| compound | space group | system | theory | remark | result |
|---|---|---|---|---|---|
| tetragonal rutile SnO2 | - | (001) facet, 8.1-Å-thick slab | GGA-PBE | - | γ_surf 1.9 J/m2 |
| A15 Nb3Ga | - | - | PW91 | - | density of states within about 0.4 eV of the Fermi energy 1.235 states/eV per atom |
| hexagonal Co2PBr | P-6m2, no. 187 | (11-20) facet, 4.8-Å-thick slab | GGA-PBEsol | - | mean nearest-neighbour distance 2.188 angstrom; extent of the slab's atomic coordinates along the surface normal 4.891 angstrom; closest atom–atom distance 2.132 angstrom |
| Li | - | (110) film, about 7 Å thick, with Ag for the outermost Li | GGA-PBE | - | mean nearest-neighbour distance 2.644 angstrom; thickness between the outermost atoms 4.018 angstrom; distance from a substituted site to the nearest host atom in the film 2.644 angstrom |
| orthorhombic Co2PtAl | Pmmm, no. 47 | (110) facet, 4.3-Å-thick slab | PET-OMat-S (machine-learned potential) | - | γ_surf 1.4 J/m2 |
| B2 RuAl | Pm-3m, no. 221 | Cd substitutional on Al (CdAl), 1 in every 16 substituted | r2SCAN meta-GGA | doubtful: two programs disagree under PBEsol | substitution energy E_sub 3.2 eV |
| monoclinic ordered AlP0.75As0.25 | Cm, no. 8 | (010) facet, 9.8-Å-thick slab | r2SCAN meta-GGA | - | electron affinity 4.5 eV |
| trigonal Ga2AlN3 | P3m1, no. 156 | - | GGA-PBEsol | - | formation energy -0.9 eV atom⁻¹ |